Relaxed structures from a DFT study of these cases:
- a Ge dangling bond (backed by three Ge) with added OH near the interface of SiO2 on Ge(001)
- a Ge dangling bond (backed by three Ge) near the interface of SiO2 on Ge(001)

They can include metastable forms and reference structures, such as a clean host or a free molecule. Learned potentials proposed many of the starting structures, and made any amorphous part.

A periodic cell (Ge96H4O72Si30), relaxed in r2SCAN:
202
Lattice="11.3532 0 0 0 11.3532 0 -0.0758 -0.4005 28.642" pbc="T T T"
O 11.329 5.716 0.384
O 5.644 11.216 0.37
Ge 9.799 10.103 0.657
Ge 6.915 6.846 0.797
Ge 10.274 4.385 0.888
Ge 6.703 1.117 1.037
Ge 4.496 10.055 1.037
Ge 1.947 1.819 1.118
Ge 3.543 3.708 1.083
Ge 1.13 6.8 1.176
Ge 8.427 5.47 2.162
Ge 11.161 8.586 2.166
Ge 0.024 2.741 2.318
Ge 5.465 2.759 2.314
Ge 5.628 8.332 2.305
Ge 8.422 11.275 2.291
Ge 2.846 11.292 2.377
Ge 2.67 5.489 2.503
Ge 9.807 7.029 3.591
Ge 9.874 1.331 3.679
Ge 7.014 4.118 3.66
Ge 4.178 6.956 3.74
Ge 1.321 9.845 3.658
Ge 7.071 9.773 3.719
Ge 4.221 1.301 3.854
Ge 1.286 4.108 3.919
Ge 8.437 2.726 5.106
Ge 5.631 5.546 5.124
Ge 11.195 5.625 5.136
Ge 2.733 8.409 5.1
Ge 8.46 8.368 5.138
Ge 11.287 11.255 5.112
Ge 2.768 2.695 5.248
Ge 5.651 11.198 5.17
Ge 9.813 4.177 6.548
Ge 1.325 6.995 6.55
Ge 4.161 9.804 6.543
Ge 9.883 9.81 6.538
Ge 1.324 1.283 6.597
Ge 7.058 1.291 6.562
Ge 4.214 4.144 6.581
Ge 7.024 6.97 6.554
Ge 11.263 2.754 7.947
Ge 5.589 8.384 7.945
Ge 5.625 2.708 7.984
Ge 2.764 5.567 7.96
Ge 8.42 5.565 7.996
Ge 11.284 8.41 7.992
Ge 2.754 11.217 7.984
Ge 8.467 11.222 7.965
Ge 4.187 1.282 9.39
Ge 9.871 1.32 9.358
Ge 1.351 4.138 9.385
Ge 7.029 4.135 9.414
Ge 4.188 6.977 9.381
Ge 9.856 6.978 9.411
Ge 1.343 9.823 9.421
Ge 7.01 9.802 9.36
Ge 5.604 -0.147 10.798
Ge 11.274 -0.066 10.799
Ge 2.767 2.698 10.806
Ge 8.459 2.698 10.795
Ge 5.596 5.554 10.807
Ge 11.295 5.552 10.812
Ge 2.789 8.402 10.795
Ge 8.415 8.41 10.808
Ge 7.041 1.263 12.195
Ge 4.203 4.106 12.214
Ge 9.892 4.087 12.216
Ge 1.379 6.997 12.195
Ge 6.996 6.986 12.238
Ge 4.188 9.805 12.249
Ge 9.815 9.893 12.186
Ge 1.347 1.301 12.265
Ge 11.291 8.504 13.5
Ge 5.645 2.658 13.606
Ge 2.798 5.544 13.595
Ge 8.445 5.516 13.56
Ge 2.746 -0.154 13.675
Ge 8.403 -0.106 13.706
Ge 11.289 2.699 13.718
Ge 5.57 8.389 13.706
Ge 9.917 6.998 14.806
Ge 4.181 1.281 15.041
Ge 7.079 4.073 15
Ge 1.338 4.226 15.07
Ge 4.136 6.961 15.115
Ge 1.341 9.767 15.108
Ge 6.975 9.801 15.148
Ge 9.844 1.281 15.168
Ge 0.372 6.193 16.203
Ge 3.046 3.018 16.302
Ge 5.492 5.314 16.337
Ge 8.697 8.47 16.269
Ge 8.792 3.075 16.436
Ge 2.229 7.863 16.359
Ge 5.532 -0.102 16.533
Ge 11.018 10.919 16.506
H 9.87 4.145 16.594
O 9.972 9.538 16.834
O 4.225 4.208 16.899
O 6.63 1.006 17.37
O 2.45 2.337 17.837
O 6.479 5.686 17.781
O 10.852 6.06 17.757
O 8.268 7.672 17.777
H 2.514 8.2 17.82
O 4.592 10.439 17.827
O 8.373 2.725 18.132
O 5.691 8.086 18.125
O -0.041 -0.007 18.21
Si 6.936 7.088 18.459
Si 7.04 1.951 18.621
O 1.263 4.511 18.724
Si 5.171 9.388 18.926
O 5.875 2.991 18.99
Si 2.219 3.28 19.127
Si 0.147 5.589 19.16
O 8.961 10.612 19.314
Si 10.564 10.743 19.523
O 3.566 3.946 19.686
O 6.426 10 19.712
O 0.826 6.872 19.88
O 11.065 9.25 19.886
O 7.277 1.108 19.973
O 4.064 8.904 19.981
Si 5.078 3.749 20.149
O 10.393 4.905 20.099
O 7.269 7.024 20.062
Si 7.646 10.909 20.196
O 1.6 2.416 20.345
O 5.608 5.221 20.467
O 10.864 0.372 20.771
Si 0.504 8.186 20.769
O 9.559 2.626 21.206
Si 6.891 5.88 21.158
Si 9.582 4.24 21.318
O 8.075 4.795 21.278
O 1.865 8.884 21.306
Si 3.405 8.402 21.36
O 3.382 6.776 21.474
O 5.137 2.978 21.573
O 1.685 4.554 21.839
O 7.891 10.628 21.761
Si 10.453 1.452 21.892
Si 1.624 2.907 21.894
O 11.069 7.674 22.096
Si 2.683 5.694 22.471
O 0.371 2.175 22.576
O 4.183 9.078 22.608
O 2.897 2.43 22.75
O 10.323 4.61 22.715
O 6.496 6.384 22.658
Si 4.268 3.271 22.912
Si 8.191 0.057 23.145
O 9.674 0.678 23.082
O 3.886 4.835 23.152
O 7.169 1.29 23.357
O 1.783 6.585 23.482
O 4.852 0.136 23.575
Si 0.375 7.404 23.559
Si 4.353 9.996 23.931
O 8.346 5.339 24.144
Si 5.808 1.265 24.222
O 5.109 2.715 24.153
Si 9.934 5.146 24.184
Si 7.08 6.313 24.18
O 0.628 8.845 24.234
O 10.696 6.545 24.448
O 7.977 10.361 24.351
O 7.558 7.797 24.567
O 2.918 10.155 24.643
O 5.503 9.372 24.897
Si 7.104 9.241 25.12
Si 1.623 9.484 25.318
O 10.26 4.13 25.403
O 6.155 5.715 25.394
O 6.146 0.982 25.786
O 8.364 2.414 26.059
O 0.79 10.564 26.203
O 2.161 8.289 26.274
Si 9.249 3.672 26.585
Si 6.938 2.022 26.744
H 9.657 7.938 26.651
O 7.51 9.304 26.696
O 6.083 3.409 26.822
Si 6.582 4.948 26.778
O 8.21 4.902 26.934
Si 8.636 8.504 27.56
Si 0.779 10.845 27.802
O 9.985 3.231 27.947
H 4.01 4.595 27.915
Si 2.427 8.355 27.86
O 3.509 3.776 28.024
O 1.635 0.832 28.086
O 5.928 5.686 28.086
O 7.266 1.423 28.195
O 3.93 8.847 28.175
O 10.704 -0.34 28.538
O 2.12 6.918 28.497
O 8.009 7.381 28.515
O 1.429 9.497 28.49

A periodic cell (Ge96H4O72Si30), relaxed in r2SCAN:
202
Lattice="11.3532 0 0 0 11.3532 0 -0.0758 -0.4005 28.642" pbc="T T T"
O 11.327 5.71 0.372
O 5.641 11.228 0.363
Ge 9.825 10.124 0.643
Ge 6.955 6.87 0.807
Ge 10.278 4.379 0.884
Ge 6.709 1.114 1.044
Ge 3.585 3.693 1.043
Ge 4.507 10.052 1.036
Ge 1.968 1.819 1.123
Ge 1.13 6.804 1.149
Ge 8.441 5.468 2.166
Ge 11.17 8.589 2.156
Ge 0.037 2.736 2.307
Ge 5.474 2.753 2.321
Ge 5.653 8.342 2.306
Ge 8.439 11.274 2.284
Ge 2.692 5.486 2.441
Ge 2.851 11.281 2.374
Ge 9.822 7.032 3.586
Ge 9.885 1.335 3.673
Ge 7.024 4.119 3.659
Ge 4.189 6.951 3.712
Ge 1.33 9.837 3.656
Ge 7.088 9.779 3.719
Ge 4.226 1.294 3.852
Ge 1.314 4.117 3.885
Ge 8.449 2.727 5.102
Ge 5.636 5.55 5.113
Ge 11.222 5.627 5.117
Ge 2.747 8.401 5.087
Ge 8.476 8.37 5.135
Ge 11.297 11.255 5.105
Ge 2.777 2.701 5.236
Ge 5.666 11.201 5.168
Ge 9.834 4.181 6.533
Ge 1.34 6.995 6.544
Ge 7.033 6.972 6.545
Ge 4.174 9.801 6.532
Ge 9.895 9.812 6.535
Ge 1.335 1.287 6.586
Ge 7.071 1.295 6.56
Ge 4.224 4.146 6.573
Ge 11.274 2.756 7.939
Ge 5.6 8.385 7.939
Ge 5.636 2.713 7.979
Ge 2.777 5.567 7.955
Ge 8.435 5.567 7.983
Ge 11.298 8.412 7.985
Ge 2.766 11.22 7.971
Ge 8.478 11.224 7.962
Ge 4.197 1.284 9.381
Ge 9.883 1.324 9.353
Ge 1.361 4.14 9.38
Ge 7.043 4.139 9.405
Ge 4.199 6.98 9.375
Ge 9.867 6.981 9.402
Ge 1.356 9.828 9.413
Ge 7.02 9.804 9.355
Ge 5.613 -0.143 10.792
Ge 11.286 -0.062 10.793
Ge 2.777 2.7 10.799
Ge 8.47 2.703 10.789
Ge 5.61 5.558 10.8
Ge 11.305 5.556 10.806
Ge 2.8 8.407 10.788
Ge 8.427 8.413 10.801
Ge 7.051 1.268 12.189
Ge 4.214 4.11 12.206
Ge 9.901 4.093 12.211
Ge 1.389 7.003 12.188
Ge 7.007 6.99 12.232
Ge 4.197 9.81 12.245
Ge 9.826 9.898 12.18
Ge 1.358 1.305 12.261
Ge 11.303 8.511 13.497
Ge 5.656 2.663 13.6
Ge 2.807 5.548 13.587
Ge 8.455 5.522 13.557
Ge 2.756 -0.149 13.675
Ge 8.412 -0.101 13.701
Ge 11.298 2.704 13.713
Ge 5.58 8.393 13.699
Ge 9.928 7.004 14.802
Ge 4.192 1.288 15.039
Ge 7.086 4.079 14.996
Ge 1.347 4.232 15.064
Ge 4.144 6.966 15.106
Ge 1.348 9.774 15.11
Ge 6.982 9.805 15.143
Ge 9.852 1.288 15.163
Ge 0.382 6.198 16.199
Ge 3.055 3.025 16.299
Ge 5.497 5.32 16.332
Ge 8.706 8.476 16.264
Ge 8.799 3.081 16.432
Ge 2.238 7.868 16.354
Ge 5.542 -0.097 16.53
Ge 11.022 10.929 16.507
H 9.877 4.152 16.591
O 9.972 9.55 16.835
O 4.231 4.216 16.902
O 6.647 1.003 17.37
O 2.453 2.343 17.832
O 6.482 5.697 17.775
O 10.863 6.067 17.754
O 8.28 7.674 17.77
H 2.527 8.199 17.816
O 4.6 10.45 17.827
O 8.38 2.733 18.129
O 5.707 8.104 18.12
O 11.3 0.01 18.213
Si 6.945 7.098 18.452
Si 7.052 1.953 18.619
O 1.281 4.525 18.72
Si 5.176 9.399 18.926
O 5.879 2.987 18.986
Si 2.222 3.283 19.124
Si 0.157 5.595 19.157
O 8.96 10.602 19.334
Si 10.564 10.748 19.527
O 3.571 3.932 19.698
O 6.419 10.013 19.729
O 0.831 6.878 19.883
O 11.081 9.259 19.877
O 7.291 1.117 19.975
O 4.065 8.904 19.971
Si 5.089 3.748 20.147
O 10.404 4.903 20.092
O 7.275 7.032 20.056
Si 7.646 10.917 20.21
O 1.585 2.426 20.337
O 5.615 5.225 20.449
O 10.863 0.373 20.78
Si 0.511 8.195 20.768
Si 6.895 5.884 21.146
O 9.563 2.631 21.21
Si 9.588 4.246 21.312
O 8.082 4.801 21.267
O 1.872 8.89 21.309
Si 3.412 8.408 21.356
O 3.389 6.782 21.472
O 5.161 2.991 21.58
O 1.684 4.563 21.838
O 7.88 10.645 21.779
Si 10.456 1.457 21.898
Si 1.625 2.916 21.887
O 11.07 7.689 22.094
Si 2.683 5.704 22.468
O 0.377 2.18 22.579
O 6.494 6.383 22.646
O 4.199 9.088 22.598
O 2.907 2.436 22.727
O 10.326 4.621 22.709
Si 4.272 3.282 22.905
O 9.678 0.687 23.092
O 3.885 4.844 23.149
Si 8.192 0.07 23.162
O 7.18 1.311 23.384
O 1.784 6.598 23.476
O 4.867 0.147 23.569
Si 0.377 7.418 23.557
Si 4.357 10.009 23.92
O 8.348 5.353 24.135
Si 5.807 1.281 24.227
O 5.101 2.729 24.158
Si 9.936 5.158 24.176
Si 7.077 6.321 24.167
O 0.626 8.858 24.233
O 10.698 6.555 24.444
O 7.973 10.376 24.371
O 7.548 7.809 24.549
O 2.915 10.182 24.611
O 5.498 9.387 24.901
Si 7.099 9.244 25.124
Si 1.63 9.508 25.305
O 10.255 4.139 25.395
O 6.153 5.72 25.382
O 6.119 1.014 25.802
O 8.334 2.447 26.05
O 0.802 10.588 26.193
O 2.19 8.32 26.253
Si 9.243 3.69 26.578
H 9.665 7.946 26.635
O 7.504 9.282 26.702
Si 6.929 2.042 26.755
Si 6.579 4.996 26.787
O 6.058 3.441 26.862
O 8.206 4.919 26.922
H 4.413 3.498 27.548
Si 8.659 8.514 27.558
Si 2.434 8.363 27.843
Si 0.801 10.865 27.795
O 9.969 3.234 27.938
O 3.569 3.714 27.979
O 1.665 0.844 28.084
O 5.972 5.758 28.085
O 7.256 1.448 28.203
O 3.939 8.834 28.183
O 10.728 -0.312 28.535
O 2.082 6.927 28.452
O 1.443 9.511 28.474
O 8.081 7.405 28.562

A periodic cell (Ge96H4O72Si30), relaxed in HSE06:
202
Lattice="11.3532 0 0 0 11.3532 0 -0.0758 -0.4005 28.642" pbc="T T T"
O 11.297 5.715 0.399
O 5.622 11.217 0.382
Ge 9.834 10.111 0.642
Ge 6.94 6.869 0.814
Ge 10.266 4.375 0.897
Ge 6.695 1.1 1.042
Ge 1.956 1.808 1.133
Ge 3.579 3.672 1.055
Ge 1.121 6.796 1.142
Ge 4.498 10.038 1.052
Ge 8.429 5.465 2.17
Ge 11.167 8.579 2.162
Ge 0.027 2.728 2.315
Ge 5.464 2.734 2.333
Ge 5.642 8.329 2.323
Ge 8.433 11.262 2.276
Ge 2.685 5.479 2.436
Ge 2.839 11.268 2.381
Ge 9.812 7.024 3.588
Ge 9.871 1.324 3.672
Ge 7.011 4.111 3.66
Ge 4.174 6.94 3.72
Ge 1.318 9.828 3.664
Ge 7.084 9.77 3.722
Ge 4.213 1.279 3.86
Ge 1.307 4.111 3.887
Ge 8.436 2.717 5.102
Ge 5.623 5.537 5.117
Ge 11.211 5.619 5.117
Ge 2.733 8.389 5.093
Ge 8.468 8.36 5.139
Ge 11.282 11.246 5.106
Ge 2.766 2.691 5.237
Ge 5.657 11.188 5.17
Ge 9.822 4.169 6.531
Ge 1.326 6.984 6.548
Ge 7.022 6.96 6.545
Ge 4.163 9.788 6.533
Ge 9.883 9.803 6.538
Ge 1.322 1.277 6.586
Ge 7.058 1.285 6.561
Ge 4.213 4.134 6.576
Ge 11.26 2.744 7.938
Ge 5.588 8.371 7.939
Ge 5.623 2.7 7.98
Ge 2.763 5.555 7.956
Ge 8.423 5.554 7.981
Ge 11.285 8.4 7.987
Ge 2.754 11.207 7.969
Ge 8.465 11.213 7.963
Ge 4.183 1.27 9.38
Ge 9.869 1.311 9.354
Ge 1.348 4.126 9.378
Ge 7.03 4.127 9.405
Ge 4.186 6.966 9.375
Ge 9.852 6.968 9.401
Ge 1.343 9.816 9.413
Ge 7.005 9.793 9.355
Ge 11.272 -0.077 10.793
Ge 2.762 2.685 10.796
Ge 8.455 2.689 10.79
Ge 5.595 5.543 10.8
Ge 11.29 5.542 10.803
Ge 2.786 8.392 10.786
Ge 8.412 8.399 10.797
Ge 5.597 11.196 10.792
Ge 7.036 1.253 12.189
Ge 4.199 4.092 12.202
Ge 9.888 4.079 12.208
Ge 1.374 6.985 12.185
Ge 6.993 6.979 12.229
Ge 4.178 9.796 12.242
Ge 9.809 9.881 12.177
Ge 1.344 1.292 12.259
Ge 11.287 8.491 13.491
Ge 5.636 2.647 13.6
Ge 2.791 5.529 13.581
Ge 8.44 5.509 13.551
Ge 2.736 -0.166 13.674
Ge 8.397 -0.119 13.697
Ge 11.283 2.689 13.709
Ge 5.562 8.379 13.693
Ge 9.915 6.986 14.8
Ge 4.173 1.268 15.04
Ge 7.071 4.068 14.987
Ge 1.332 4.213 15.061
Ge 4.129 6.947 15.094
Ge 1.326 9.754 15.102
Ge 6.963 9.791 15.137
Ge 9.842 1.269 15.154
Ge 0.37 6.177 16.198
Ge 3.035 3.004 16.302
Ge 5.478 5.305 16.325
Ge 2.225 7.849 16.34
Ge 8.685 8.459 16.254
Ge 8.787 3.067 16.413
Ge 5.532 -0.107 16.535
Ge 11.002 10.905 16.501
H 9.871 4.137 16.557
O 9.925 9.556 16.821
O 4.222 4.189 16.865
O 6.625 1.004 17.365
O 8.254 7.635 17.742
O 2.441 2.345 17.842
O 6.437 5.69 17.775
O 10.871 6.045 17.76
H 2.519 8.182 17.801
O 4.606 10.441 17.835
O 8.367 2.724 18.104
O 5.701 8.099 18.132
O 11.298 -0.021 18.201
Si 6.927 7.079 18.448
Si 7.049 1.943 18.611
O 1.27 4.508 18.751
Si 5.18 9.395 18.936
O 5.886 2.974 19.004
Si 2.236 3.284 19.136
Si 0.157 5.592 19.168
O 8.973 10.583 19.349
Si 10.574 10.743 19.529
O 3.589 3.963 19.656
O 6.428 10.007 19.728
O 0.828 6.882 19.882
O 11.094 9.264 19.903
O 7.309 1.103 19.957
O 7.271 7.01 20.047
O 4.075 8.905 19.987
O 10.408 4.916 20.115
Si 5.085 3.74 20.151
Si 7.654 10.906 20.209
O 1.655 2.417 20.368
O 5.633 5.199 20.484
O 10.875 0.395 20.756
Si 0.523 8.191 20.779
O 9.573 2.64 21.218
Si 6.909 5.879 21.157
Si 9.6 4.251 21.332
O 8.099 4.808 21.29
O 1.884 8.884 21.314
Si 3.423 8.409 21.37
O 3.4 6.786 21.497
O 5.101 2.966 21.571
O 7.877 10.644 21.778
Si 10.465 1.46 21.889
Si 1.645 2.912 21.912
O 1.712 4.557 21.852
O 11.093 7.683 22.108
Si 2.7 5.702 22.487
O 0.382 2.179 22.573
O 4.205 9.096 22.608
O 10.335 4.616 22.732
O 6.517 6.392 22.652
O 2.894 2.441 22.802
Si 4.267 3.279 22.924
O 9.689 0.676 23.071
Si 8.204 0.064 23.157
O 3.901 4.844 23.165
O 7.196 1.302 23.388
O 1.795 6.588 23.493
O 4.875 0.157 23.571
Si 0.396 7.414 23.57
Si 4.368 10.021 23.925
Si 5.822 1.283 24.226
O 5.132 2.735 24.151
Si 9.947 5.161 24.194
O 8.363 5.369 24.15
Si 7.09 6.329 24.174
O 0.648 8.854 24.24
O 7.992 10.372 24.364
O 10.718 6.553 24.457
O 7.55 7.816 24.557
O 2.929 10.192 24.616
O 5.514 9.404 24.899
Si 7.112 9.253 25.125
Si 1.647 9.514 25.308
O 10.255 4.143 25.415
O 6.165 5.728 25.385
O 6.125 1.022 25.801
O 8.334 2.449 26.068
O 0.814 10.59 26.192
O 2.214 8.332 26.253
Si 9.241 3.692 26.592
H 9.636 7.899 26.65
O 7.521 9.299 26.698
Si 6.923 2.049 26.759
Si 6.581 4.998 26.788
O 6.056 3.447 26.856
O 8.204 4.918 26.932
H 4.425 3.491 27.566
Si 8.651 8.51 27.565
Si 2.43 8.354 27.844
Si 0.804 10.861 27.792
O 9.957 3.237 27.953
O 3.573 3.671 27.991
O 1.657 0.841 28.095
O 5.975 5.75 28.089
O 7.223 1.455 28.209
O 3.932 8.794 28.219
O 2.041 6.922 28.429
O 10.731 -0.332 28.528
O 1.451 9.512 28.47
O 8.036 7.448 28.592
